Computed values

compound, space group, system, functional, remark, result
Ni2B, I4/mcm, +1% biaxial strain in the (001) plane, optB88-vdW, -, "near-Fermi-level density of states (DOS, window half-width ≈ 0.2 eV) 0.637 states/eV per atom"
Sn2In2STe4, P-3m1, -, rev-vdW-DF2, -, "near-Fermi-level density of states (DOS, window half-width ≈ 0.2 eV) 0.203 states/eV per atom"
LaIrAs, I41md, -1% biaxial strain in the (100) plane, DFT (PBEsol), -, "near-Fermi-level density of states (DOS, window half-width ≈ 0.2 eV) 0.591 states/eV per atom; total energy per atom referenced to zero strain 2.443 meV atom⁻¹; average in-plane stress (tensile positive) -1.787 GPa"
Au2NiIn, I-4m2, -, LDA (VWN), -, "near-Fermi-level density of states (DOS, window half-width ≈ 0.2 eV) 0.485 states/eV per atom; ⟨vF⟩ 6.616 10⁵ m/s"
Zn2SSe, I41/amd, at 2 GPa, DFT (PBEsol), -, "near-Fermi-level density of states (DOS, window half-width ≈ 0.2 eV) 0.287 states/eV per atom"
Au2MgZnAs2, P-4m2, -, DFT (PBEsol), -, "near-Fermi-level density of states (DOS, window half-width ≈ 0.2 eV) 0.217 states/eV per atom"
Pd4AgAl5, P4/mmm, -, r²SCAN+rVV10, -, "near-Fermi-level density of states (DOS, window half-width ≈ 0.2 eV) 0.276 states/eV per atom"
TiTaCo2Si2, Amm2, -, MS1, -, "near-Fermi-level density of states (DOS, window half-width ≈ 0.2 eV) 0.650 states/eV per atom"
BaGa6, P4/mmm, -, r²SCAN+SOC, -, "near-Fermi-level density of states (DOS, window half-width ≈ 0.2 eV) 0.382 states/eV per atom"
PtNiSi, P3m1, +1.2% uniaxial strain along [1-100], r²SCAN+SOC, -, "near-Fermi-level density of states (DOS, window half-width ≈ 0.2 eV) 0.377 states/eV per atom; total energy per atom referenced to zero strain 1.134 meV atom⁻¹; axial stress under uniaxial loading (tensile positive) 2.275 GPa"
IrNi2Ag, R-3m, -, DFT (r2SCAN), -, "near-Fermi-level density of states (DOS, window half-width ≈ 0.2 eV) 1.067 states/eV per atom; ⟨vF⟩ 2.973 10⁵ m/s"
TiO3, P63/mmc, -, SCAN, -, "near-Fermi-level density of states (DOS, window half-width ≈ 0.2 eV) 0.154 states/eV per atom"
Sc3Cu2Al, P4/mmm, on the lattice of Ti3Cu2Al, DFT (r2SCAN), -, "near-Fermi-level density of states (DOS, window half-width ≈ 0.2 eV) 0.831 states/eV per atom; orientationally averaged unscreened plasma frequency 5.408 eV; ab-plane unscreened plasma frequency 5.342 eV; c-axis unscreened plasma energy 5.538 eV; direction-averaged resistivity scaling figure of merit (ρ0λ) 8.507 10⁻¹⁶ Ω m²; ab-plane ρ × λ 8.766 10⁻¹⁶ Ω m²"
Hf2Nb2N3, I4/mmm, -, DFT (PBEsol), -, "near-Fermi-level density of states (DOS, window half-width ≈ 0.2 eV) 0.426 states/eV per atom; Voigt–Reuss–Hill shear modulus 146.1 GPa; aggregate Young's modulus Y (VRH) 370.2 GPa; elastic stiffness coefficient c11 560.6 GPa; elastic stiffness coefficient c12 99.40 GPa; elastic stiffness coefficient c13 145.7 GPa"
In4SSe, C2/m, +1% biaxial strain in the (001) plane, hybrid DFT (HSE06), -, "near-Fermi-level density of states (DOS, window half-width ≈ 0.2 eV) 0.254 states/eV per atom; total energy per atom referenced to zero strain 0.519 meV atom⁻¹; average in-plane stress (tensile positive) 0.309 GPa"
Ga3PSb2, P3m1, +4.5% shear strain between [0001] and [11-20], OFR2, -, "near-Fermi-level density of states (DOS, window half-width ≈ 0.2 eV) 0.041 states/eV per atom"
Ta4Cr, I4/m, -, OFR2, -, "near-Fermi-level density of states (DOS, window half-width ≈ 0.2 eV) 1.106 states/eV per atom"
ReB2-type RuB2, P63/mmc, -, OFR2, -, "near-Fermi-level density of states (DOS, window half-width ≈ 0.2 eV) 0.351 states/eV per atom"
YPdP, P63/mmc, +3% biaxial strain in the (0001) plane, vdW-DF2, doubtful, "near-Fermi-level density of states (DOS, window half-width ≈ 0.2 eV) 0.291 states/eV per atom"
Rh3Zn, P4/mmm, -, LDA (VWN), -, "near-Fermi-level density of states (DOS, window half-width ≈ 0.2 eV) 1.171 states/eV per atom"
ZnInCd3, Cm, -, optB88-vdW, -, "near-Fermi-level density of states (DOS, window half-width ≈ 0.2 eV) 0.372 states/eV per atom"
Ga3AlN3As, P3m1, +2.4% shear strain between [1-100] and [11-20], DFT (LDA), -, "near-Fermi-level density of states (DOS, window half-width ≈ 0.2 eV) 0.138 states/eV per atom; total energy per atom referenced to zero strain 2.139 meV atom⁻¹; shear stress σs 2.064 GPa"
MgScSe2, P4/mmm, -, MS1, -, "near-Fermi-level density of states (DOS, window half-width ≈ 0.2 eV) 0.398 states/eV per atom; ⟨vF⟩ 6.039 10⁵ m/s"
Zr5Al, Cmmm, -, DFT (PBEsol), "doubtful: the average over energy may be far from the value at the Fermi level itself, and can even change the other way", "near-Fermi-level density of states (DOS, window half-width ≈ 0.2 eV) 1.080 states/eV per atom"